DFT results

Q: What does r2SCAN+rVV10//PBE0-D3(BJ) give for the gas-phase reaction SiH3CH2CHCH2 → SiH3CHCHCH2 + H (remark: not checked against measurements)?
A: The ΔH_rxn at 298 K is 330.1 kJ/mol.

Q: What does PBE0-D3(BJ) give for the gas-phase reaction SnMe3(NEt2) → SnMe3 + NEt2 (remark: not checked against measurements)?
A: The reaction enthalpy for bond cleavage at 298 K is 248.1 kJ/mol and the entropy change of the reaction at 298 K and 1 bar is 187 J/(mol K).

Task: estimate the HSE result for a nearest-neighbor Feᵢ–Hᵢ pair in Si (q = +2, S = 3/2, approximate Cs symmetry).
Answer: total net spin on iron atoms 2.78 electrons, total net spin on hydrogen atoms 0.00 electrons and total net spin on silicon atoms 0.22 electrons

Q: What does r2SCAN+rVV10 give for La/Nb co-substituted Pca2₁ ZrO₂ (La on 6.25% of cation sites, Nb on 6.25% of cation sites) (fully relaxed, single Zr₂₈La₂Nb₂O₆₄ SQS)?
A: The theoretical density is 6.078 g/cm³ and the effective polar optical phonon frequency is 288 cm⁻¹.

Q: What does rev-vdW-DF2//r2SCAN+rVV10 give for the etch step (*O)3SiF + HCOOH(g) → (*O)2SiF(OCHO) + *OH (HCOOH breaking the Si-O back bond) on hydroxylated α-cristobalite SiO₂(101) (4.9 OH/nm², single silanols) (1.63 nm² surface cell) (remark: not checked against measurements)?
A: The pre-reaction adsorption energy (negative = favorable) is -0.64 eV, the reaction energy ΔE_r (product relative to isolated reactants) is 0.70 eV and the product energy relative to the separated reactants at the best site found is -0.03 eV.

Task: estimate the r2SCAN+rVV10 result for one Ti atom on a free-standing octahedral (1T) PtS₂ monolayer missing one S atom from the upper face and a nearest S atom from the lower face (transition-state structure for through-plane migration across the sheet).
Answer: atom–sheet distance, measured from the sheet's mid-plane 1.22 Å, net Bader charge of Ti 1.56 e, site-projected moment of Ti (Hirshfeld scheme) 0.00 μ_B, total spin moment M_tot 0 μ_B, r_min(Ti–Pt) 2.31 Å and sheet distortion energy (E_dist) 1.47 eV

Task: estimate the rev-vdW-DF2 result for O in place of one Rh atom 3.3 Å below the Si-terminated MnP-type RhSi(011) surface (axes b < a < c, O relaxes off the site).
Answer: height h of O above the top atoms of the bare surface -3.76 Å, off-site relaxation distance of oxygen 1.11 Å, shortest O–Si distance 1.76 Å, net Bader charge of O -1.69 e and Δr_max (host atoms) 0.17 Å

Task: estimate the HSE result for a V_La center in A-La₂O₃ (charge 0, spin 1/2, about C1 symmetry, nucleus: O with 1 O at 1.33 Å and 5 La at 2.78 to 2.91 Å, 1.33 Å from the atom with the most spin) (remark: a lower, rearranged state exists; the state is in doubt).
Answer: oxygen-17 hyperfine interaction tensor eigenvalue closest to zero 32.3 MHz, ¹⁷O HFC principal value A_ii (second largest in magnitude) 36.9 MHz, ¹⁷O HFC principal value A_ii (greatest in magnitude) -169 MHz and core contribution to the ¹⁷O Fermi contact term 55.1 MHz

Q: What does HSE give for O_i in the W(110)/a-HfO₂/W(110) stack with 6.2 excess O per nm² (within the electrode, d = 3.4 Å from interface 1, 8.8×10¹³ cm^-2) (remark: one site in one model; includes a wider rearrangement of the stack; only its sign was checked against measurements)?
A: The Δφ_bn (positive if EWF rises) is -0.04 eV.

Q: What does r²SCAN give for migration of the Mn interstitial in bixbyite In₂O₃ (Ia3̄, No. 206) (path: the lowest for long-range travel, charge +3) (remark: depends on the cell's size; not checked against measurements)?
A: The activation barrier for hopping is 0.74 eV.

Task: estimate the a collision-limit estimate on CCSD(T)//PBE0-D3(BJ) result for the gas-phase reaction SiEt(OMe)3 → SiEt(OMe)2 + OMe (remark: not checked against measurements).
Answer: upper limit of log10 k∞ (k∞ in s⁻¹) at 200 °C -37.5, upper limit of log10 k∞ (k∞ in s⁻¹) at 300 °C -27.6 and upper limit of log10 k∞ (k∞ in s⁻¹) at 400 °C -20.6

Q: What does HSE give for polar orthorhombic (Pca21) HfO2 with Sn on 6.25% of the cation sites (stress-free, one quasi-random Hf30Sn2O64 cell, single domain, axis 1 the long one and 3 along the polarization as counted from fluorite) (remark: not checked against measurements)?
A: The elastic modulus C44 is 98 GPa, the elastic modulus C55 is 80 GPa and the elastic modulus C66 is 130 GPa.

Q: What does HSE06 (partly with r2SCAN force constants) + T-matrix and Boltzmann transport give for a Sn_Ga center in beta-Ga₂O₃ (octahedrally coordinated Ga site, q = +1, defect density 1e20 cm⁻³, without phonon-carrier scattering, orientation-averaged) (remark: the same calculation in r2SCAN missed its lab check on dopants that give free carriers; the defect's scattering is probably a little low; probably a little high, from the phonon mesh)?
A: The relative reduction in κ_ph (300 K) is 5.0 % and the excess thermal resistivity at 300 K is 3.2 m K/kW.

Task: estimate the optB88-vdW//rev-vdW-DF2 result for H2 adsorbed on Mo(110) precovered with 12.5 CO per nm² (1.12 nm² cell) (remark: the same calculation in rev-vdW-DF2 missed its lab check on clean surfaces).
Answer: adsorption energy, with more negative values meaning stronger binding -0.06 eV

Task: estimate the optB88-vdW//r2SCAN+rVV10 result for the reaction Mo(NMe2)4 → C8H23MoN4* + H* (by C-H scission; Mo(NMe2)4 = tetrakis(dimethylamido)molybdenum) on bare Pt(111) (1.07 nm² cell) (remark: not checked against measurements; its electronic state is in doubt).
Answer: reaction energy to the adsorbed products, relative to the separated reactants -3.52 eV

Task: estimate the ωB97M-V//PBE0-D3(BJ) result for the gas-phase reaction AlH2F → AlF + H2 (remark: not checked against measurements).
Answer: ΔH_rxn at 298 K 51.3 kJ/mol